Computed values

Crystal	Symmetry	Method	Effective mass of electrons in the (001) plane [m0]	Electron effective mass along c [m0]
CsNa2BiCl6	R3	r2SCAN+rVV10	1.0	2.1